Calculated properties

r2SCAN and HSE06 gives W₂ZnCuO₈ [P1] (remark: signs depend on the cell's orientation) a piezoelectric coefficient e11 of -0.47 C m⁻², a piezoelectric coefficient e12 of -0.10 C m⁻², a piezoelectric coefficient e13 of -0.45 C m⁻², a piezoelectric coefficient e14 of -0.54 C m⁻², a piezoelectric coefficient e15 of -0.38 C m⁻² and a piezoelectric coefficient e16 of -0.05 C m⁻².

r2SCAN+rVV10 and r2SCAN predicts that Ga₂TeSe₂ [Cc] (remark: signs depend on the cell's orientation) has a piezoelectric coefficient e11 of 0.20 C m⁻², a piezoelectric coefficient e12 of 0.11 C m⁻², a piezoelectric coefficient e13 of -0.07 C m⁻², a piezoelectric coefficient e15 of 0.08 C m⁻², a piezoelectric coefficient e24 of 0.11 C m⁻² and a piezoelectric coefficient e26 of 0.03 C m⁻².

r2SCAN+rVV10 and r2SCAN predicts that Al₂InSb₃ [Cc] (remark: signs depend on the cell's orientation) has a piezoelectric coefficient e11 of 0.06 C m⁻², a piezoelectric coefficient e12 of -0.07 C m⁻², a piezoelectric coefficient e13 of 0.01 C m⁻², a piezoelectric coefficient e15 of 0.05 C m⁻², a piezoelectric coefficient e24 of 0.04 C m⁻² and a piezoelectric coefficient e26 of -0.06 C m⁻².

r2SCAN+U and HSE06 predicts that FeNd₃O₆ [Cmc2₁] (remark: signs depend on the cell's orientation) has a piezoelectric coefficient e15 of 0.26 C m⁻², a piezoelectric coefficient e24 of 0.09 C m⁻², a piezoelectric coefficient e31 of -0.04 C m⁻², a piezoelectric coefficient e32 of -0.19 C m⁻² and a piezoelectric coefficient e33 of 0.14 C m⁻².

r²SCAN predicts that Mg₃SeS₂ [Cc] (remark: signs depend on the cell's orientation) has a piezoelectric coefficient e11 of 0.22 C m⁻², a piezoelectric coefficient e12 of -0.23 C m⁻², a piezoelectric coefficient e13 of 0.00 C m⁻², a piezoelectric coefficient e15 of 0.16 C m⁻², a piezoelectric coefficient e24 of 0.16 C m⁻² and a piezoelectric coefficient e26 of -0.23 C m⁻².

r²SCAN predicts that RhIn₇GeO₈ [F-43m] (remark: signs depend on the cell's orientation) has a piezoelectric coefficient e14 of -0.47 C m⁻².

r2SCAN+U and HSE06 gives Mo₂V₄O₁₃ [P1] (remark: signs depend on the cell's orientation) a piezoelectric coefficient e11 of 0.11 C m⁻², a piezoelectric coefficient e12 of 0.10 C m⁻², a piezoelectric coefficient e13 of 0.14 C m⁻², a piezoelectric coefficient e14 of -0.03 C m⁻², a piezoelectric coefficient e15 of 0.16 C m⁻² and a piezoelectric coefficient e16 of -0.03 C m⁻².

r²SCAN predicts that WAlLaO₆ [P312] (remark: signs depend on the cell's orientation) has a piezoelectric coefficient e14 of -0.88 C m⁻² and a piezoelectric coefficient e22 of 0.07 C m⁻².

r²SCAN gives MgTi₂O₅ (magnesium dititanate) [P2₁] (remark: signs depend on the cell's orientation) a piezoelectric coefficient e14 of 0.08 C m⁻², a piezoelectric coefficient e16 of -0.21 C m⁻², a piezoelectric coefficient e21 of 0.07 C m⁻², a piezoelectric coefficient e22 of -0.25 C m⁻², a piezoelectric coefficient e23 of -0.14 C m⁻² and a piezoelectric coefficient e25 of -0.10 C m⁻².

r²SCAN gives SnZnCu₂SeS₃ [P1] (remark: signs depend on the cell's orientation) a piezoelectric coefficient e21 of -0.06 C m⁻², a piezoelectric coefficient e22 of -0.02 C m⁻², a piezoelectric coefficient e23 of -0.03 C m⁻², a piezoelectric coefficient e24 of 0.05 C m⁻², a piezoelectric coefficient e25 of 0.14 C m⁻² and a piezoelectric coefficient e26 of -0.01 C m⁻².

r2SCAN+rVV10 and r2SCAN gives In₂Zn₂S₅ [P6₃mc] (remark: signs depend on the cell's orientation) a piezoelectric coefficient e15 of 0.09 C m⁻², a piezoelectric coefficient e31 of 0.19 C m⁻² and a piezoelectric coefficient e33 of 1.09 C m⁻².

r²SCAN gives Cu₃POSe₃ [Cm] (remark: signs depend on the cell's orientation) a piezoelectric coefficient e31 of 0.52 C m⁻², a piezoelectric coefficient e32 of 0.20 C m⁻², a piezoelectric coefficient e33 of 0.44 C m⁻² and a piezoelectric coefficient e35 of -0.18 C m⁻².

r²SCAN gives AlAs₃O₉ [Cc] (remark: signs depend on the cell's orientation) a piezoelectric coefficient e11 of 0.00 C m⁻², a piezoelectric coefficient e12 of 0.11 C m⁻², a piezoelectric coefficient e13 of 0.01 C m⁻², a piezoelectric coefficient e15 of -0.01 C m⁻², a piezoelectric coefficient e24 of -0.11 C m⁻² and a piezoelectric coefficient e26 of 0.06 C m⁻².

r²SCAN predicts that Ba2Ti6O11N2 [Cm] (remark: signs depend on the cell's orientation) has a piezoelectric coefficient e31 of 0.47 C m⁻², a piezoelectric coefficient e32 of 0.36 C m⁻², a piezoelectric coefficient e33 of 0.46 C m⁻² and a piezoelectric coefficient e35 of 0.01 C m⁻².

r²SCAN predicts that Ti₂CaBaO₆ [Amm2] (remark: signs depend on the cell's orientation) has a piezoelectric coefficient e15 of -2.22 C m⁻², a piezoelectric coefficient e24 of -2.10 C m⁻², a piezoelectric coefficient e31 of -0.65 C m⁻², a piezoelectric coefficient e32 of -0.72 C m⁻² and a piezoelectric coefficient e33 of -2.66 C m⁻².

r2SCAN+U and HSE06 predicts that Mn₃TeO₈ [P1] (remark: signs depend on the cell's orientation) has a piezoelectric coefficient e31 of 0.47 C m⁻², a piezoelectric coefficient e32 of 0.36 C m⁻², a piezoelectric coefficient e33 of -0.12 C m⁻², a piezoelectric coefficient e34 of 0.14 C m⁻², a piezoelectric coefficient e35 of 0.22 C m⁻² and a piezoelectric coefficient e36 of -0.18 C m⁻².

r²SCAN predicts that CuBSeS [Cc] (remark: signs depend on the cell's orientation) has a piezoelectric coefficient e31 of 0.23 C m⁻², a piezoelectric coefficient e32 of -0.23 C m⁻², a piezoelectric coefficient e33 of 0.00 C m⁻² and a piezoelectric coefficient e35 of 0.04 C m⁻².

r²SCAN predicts that BiCoTi [F-43m] (remark: signs depend on the cell's orientation) has a piezoelectric coefficient e14 of -1.72 C m⁻².

r²SCAN gives ZrYO₃ [C2] (remark: signs depend on the cell's orientation) a piezoelectric coefficient e34 of 0.66 C m⁻² and a piezoelectric coefficient e36 of 0.11 C m⁻².

r²SCAN gives TlZnPO4 [P21] (remark: signs depend on the cell's orientation) a piezoelectric coefficient e14 of 0.03 C m⁻², a piezoelectric coefficient e16 of -0.16 C m⁻², a piezoelectric coefficient e21 of 0.23 C m⁻², a piezoelectric coefficient e22 of 0.50 C m⁻², a piezoelectric coefficient e23 of -0.07 C m⁻² and a piezoelectric coefficient e25 of 0.05 C m⁻².

r²SCAN predicts that SnScF₇ [P2₁] (remark: signs depend on the cell's orientation) has a piezoelectric coefficient e34 of 0.04 C m⁻² and a piezoelectric coefficient e36 of -0.11 C m⁻².

r2SCAN and HSE06 gives CaYO₄ [Cm] (remark: signs depend on the cell's orientation) a piezoelectric coefficient e31 of 0.09 C m⁻², a piezoelectric coefficient e32 of 0.04 C m⁻², a piezoelectric coefficient e33 of -0.16 C m⁻² and a piezoelectric coefficient e35 of -0.11 C m⁻².

r²SCAN gives CdSiN₂ [Pna2₁] (remark: signs depend on the cell's orientation) a piezoelectric coefficient e15 of -0.39 C m⁻², a piezoelectric coefficient e24 of -0.40 C m⁻², a piezoelectric coefficient e31 of -0.47 C m⁻², a piezoelectric coefficient e32 of -0.54 C m⁻² and a piezoelectric coefficient e33 of 0.86 C m⁻².

r2SCAN+rVV10 and r2SCAN predicts that MgCa₂Sb₂ [Cmc2₁] (remark: signs depend on the cell's orientation) has a piezoelectric coefficient e15 of 0.01 C m⁻², a piezoelectric coefficient e24 of -0.15 C m⁻², a piezoelectric coefficient e31 of 0.19 C m⁻², a piezoelectric coefficient e32 of -0.53 C m⁻² and a piezoelectric coefficient e33 of 0.93 C m⁻².

r2SCAN+U and HSE06 predicts that InAlCrF6 [C2] (remark: signs depend on the cell's orientation) has a piezoelectric coefficient e14 of -0.01 C m⁻², a piezoelectric coefficient e16 of 0.14 C m⁻², a piezoelectric coefficient e21 of 0.34 C m⁻², a piezoelectric coefficient e22 of 0.10 C m⁻², a piezoelectric coefficient e23 of 0.24 C m⁻² and a piezoelectric coefficient e25 of 0.02 C m⁻².

r2SCAN+rVV10 and r2SCAN predicts that In₅AgSe₈ [P-42m] (remark: signs depend on the cell's orientation) has a piezoelectric coefficient e14 of -0.24 C m⁻² and a piezoelectric coefficient e36 of -0.29 C m⁻².

r²SCAN gives 21R-silicon carbide (remark: signs depend on the cell's orientation) a piezoelectric coefficient e15 of 0.03 C m⁻², a piezoelectric coefficient e22 of -0.01 C m⁻², a piezoelectric coefficient e31 of 0.00 C m⁻² and a piezoelectric coefficient e33 of 0.02 C m⁻².

r2SCAN+rVV10 and r2SCAN gives LaGaSe2 [Cm] (remark: signs depend on the cell's orientation) a piezoelectric coefficient e11 of 0.00 C m⁻², a piezoelectric coefficient e12 of -0.06 C m⁻², a piezoelectric coefficient e13 of -0.07 C m⁻², a piezoelectric coefficient e15 of 0.11 C m⁻², a piezoelectric coefficient e24 of -0.34 C m⁻² and a piezoelectric coefficient e26 of 0.01 C m⁻².

r²SCAN predicts that ordered Ga₀.₇₅Al₀.₂₅N [Pm] (remark: signs depend on the cell's orientation) has a piezoelectric coefficient e11 of 0.89 C m⁻², a piezoelectric coefficient e12 of -0.47 C m⁻², a piezoelectric coefficient e13 of -0.45 C m⁻², a piezoelectric coefficient e15 of 0.00 C m⁻², a piezoelectric coefficient e24 of 0.04 C m⁻² and a piezoelectric coefficient e26 of -0.30 C m⁻².

r2SCAN+rVV10 and r2SCAN predicts that Ag₂AsPSe₄ [P1] (remark: signs depend on the cell's orientation) has a piezoelectric coefficient e31 of -0.04 C m⁻², a piezoelectric coefficient e32 of -0.04 C m⁻², a piezoelectric coefficient e33 of -0.14 C m⁻², a piezoelectric coefficient e34 of -0.08 C m⁻², a piezoelectric coefficient e35 of -0.07 C m⁻² and a piezoelectric coefficient e36 of 0.01 C m⁻².

r²SCAN gives Be₂RbF₅ [C2] (remark: signs depend on the cell's orientation) a piezoelectric coefficient e34 of 0.00 C m⁻² and a piezoelectric coefficient e36 of -0.03 C m⁻².

r2SCAN+rVV10 and r2SCAN predicts that RbGeBr₃ (rubidium germanium bromide) [Pna2₁] (remark: signs depend on the cell's orientation) has a piezoelectric coefficient e15 of -0.15 C m⁻², a piezoelectric coefficient e24 of -0.09 C m⁻², a piezoelectric coefficient e31 of -0.09 C m⁻², a piezoelectric coefficient e32 of -0.08 C m⁻² and a piezoelectric coefficient e33 of -0.36 C m⁻².